Simulation summary

According to r2SCAN, initial state alone, Co₃Y₂Si₆ (P3̄m1) (element: Si) has an average silicon 2p3/2 XPS binding energy (initial-state estimate) of 99.29 eV and a range of initial-state Si 2p3/2 binding energies across sites of 0.88 eV.